{"formula": "LiBC3", "sg": "Cmmm", "xc": "DFT-r2SCAN", "volume [Å³ per atom]": 9}
{"formula": "TlAg2PSe4", "sg": "I-42m", "xc": "r2SCAN+rVV10", "ρ_calc [g/cm³]": 6.35, "formation energy ΔEcp relative to the most competing phases [meV/atom]": 12, "cohesion energy [eV/atom]": 3.11}
{"formula": "Na2Mn(SO4)F2", "sg": "Cmcm", "xc": "DFT-r2SCAN", "formation enthalpy [eV/atom]": -2.2}
{"formula": "Tl3AsI6", "sg": "Fm-3m", "xc": "r2SCAN+rVV10", "calculated energy band gap [eV]": 0.5}
{"formula": "ordered Ba0.5Sr0.5F2", "sg": "Pmn21", "xc": "DFT-r2SCAN", "volume [Å³ per atom]": 16}
{"formula": "ScAgSn", "sg": "F-43m", "xc": "DFT-r2SCAN", "ρ_calc [g/cm³]": 6.63, "formation energy ΔEcp relative to the most competing phases [meV/atom]": 21, "cohesion energy [eV/atom]": 3.86, "density of states at the Fermi level [per eV per atom]": 0.12}
{"formula": "Ru3Sn", "sg": "Pm-3n", "case": "ISPIN = 1", "xc": "DFT-r2SCAN", "formation enthalpy [eV/atom]": 0.4}
{"formula": "YNi2B2", "sg": "C2/c", "xc": "the RPA on formation and cohesion (on PBEsol's orbitals)", "ΔEf^RPA [eV/atom]": -0.54}
{"formula": "CaYAlO4 (CALYO)", "sg": "I4mm", "xc": "DFT-HSE06", "calculated direct band gap [eV]": 5.75}
{"formula": "Ho2Pd3Sb2", "sg": "P-4m2", "xc": "DFT-r2SCAN", "remark": "4f moments left out", "magnetization M [μB/atom]": 0.0}
{"formula": "Ta3W5Ni4", "sg": "P4/mmm", "xc": "DFT-r2SCAN", "compression modulus [GPa]": 268}
{"formula": "NbMoBe4", "sg": "P-3m1", "xc": "DFT-r2SCAN", "volume [Å³ per atom]": 11}
{"formula": "FeSiO3 (ferrous metasilicate)", "sg": "Pnma", "experimental value": "Fe2Si2O6 (ferrosilite, Pbca): formation enthalpy = -2388.2 kJ/mol, or -2.4752 eV/atom (298 K)", "xc": "DFT-r2SCAN", "formation enthalpy [eV/atom]": -2.1}
{"formula": "K2PtIr2Te6", "sg": "R-3", "case": "ISPIN = 1", "xc": "r2SCAN+rVV10", "G-modulus [GPa]": 23.5, "Young's modulus of elasticity [GPa]": 59}
{"formula": "InVWO7", "sg": "R3", "xc": "DFT-r2SCAN", "magnetization M [μB/atom]": 0.0}
{"formula": "Li4AuCl5", "sg": "P2/c", "xc": "r2SCANh", "magnetization M [μB/atom]": 0.0}
{"formula": "Lu2PaS4", "sg": "P2/m", "case": "ISPIN = 1", "xc": "DFT-r2SCAN", "G-modulus [GPa]": 47.5, "Young's modulus of elasticity [GPa]": 119}
{"formula": "(SF3)(SOF2)(SO3F)", "sg": "P1", "xc": "r2SCAN+D4", "magnetization M [μB/atom]": 0.0}
{"formula": "Co6Pt2H", "sg": "P-3m1", "case": "double counting: fixed, kelvin: 600", "xc": "PBEsol+DMFT at 600 K with a fixed double counting, paramagnetic", "calculated paramagnetic-phase band gap from dynamical mean-field theory [eV]": 0.0, "m*/m_DFT from DMFT": 2.3, "Sommerfeld coefficient γ per formula unit from DMFT [mJ/(mol K²)]": 155.6, "largest long-lived local moment of the paramagnet along a single axis from dynamical mean-field theory [μ_B]": 0.9, "maximum root-mean-square z component of the instantaneous local moment in DMFT [μ_B]": 1.67}
{"formula": "laurionite-type lead hydroxyiodide", "experimental value": "density = 6.827 g/cm³ (iodolaurionite, single crystal, 288 K, specific gravity)", "xc": "r2SCAN+rVV10", "ρ_calc [g/cm³]": 6.83, "formation energy ΔEcp relative to the most competing phases [meV/atom]": -46, "cohesion energy [eV/atom]": 3.50}
{"formula": "Mg2HgZnPo4", "sg": "I-4", "xc": "r2SCAN+rVV10", "volume [Å³ per atom]": 35}
{"formula": "FrAs4O6Cl", "sg": "P6/mmm", "xc": "r2SCAN+rVV10", "ρ_calc [g/cm³]": 4.70, "formation energy ΔEcp relative to the most competing phases [meV/atom]": -18}
{"formula": "SmMn4Al8", "sg": "I4/mmm", "xc": "DFT-r2SCAN", "remark": "4f moments left out", "magnetization M [μB/atom]": 0.0}
{"formula": "CaSiN2 (calcium silicon nitride)", "sg": "I-42d", "experimental value": "CaSiN2 (orthorhombic, Pbca): optical gap = 4.16 eV (approximate value, diffuse reflection spectrum)", "xc": "DFT-HSE06", "calculated energy band gap [eV]": 5.4}
{"formula": "NaHgBi", "sg": "P4/nmm", "xc": "DFT-r2SCAN", "calculated energy band gap [eV]": 0.0}
{"formula": "Sc2Ti3B4N3", "sg": "P-3m1", "xc": "DFT-PBE", "formation enthalpy [eV/atom]": -1.4}
{"formula": "NiBe2", "sg": "Fd-3m", "xc": "DFT-r2SCAN", "ρ_calc [g/cm³]": 5.11, "cohesion energy [eV/atom]": 4.38, "density of states at the Fermi level [per eV per atom]": 0.606}
{"formula": "Sc2PdAl3", "sg": "P63/mmc", "xc": "DFT-r2SCAN", "formation enthalpy [eV/atom]": -0.7}
{"formula": "AgMgScS3", "sg": "Imm2", "xc": "r2SCAN+rVV10", "ρ_calc [g/cm³]": 4.07, "formation energy ΔEcp relative to the most competing phases [meV/atom]": 38, "cohesion energy [eV/atom]": 4.56}
{"formula": "K3Co4O8", "sg": "P4mm", "xc": "r2SCAN+U", "magnetization M [μB/atom]": 0.0}
{"formula": "TlScTe2", "sg": "I4/mcm", "xc": "r2SCAN+rVV10", "volume [Å³ per atom]": 33}
{"formula": "Mn2TiTcO6", "sg": "R-3", "xc": "r2SCAN+U", "volume [Å³ per atom]": 11}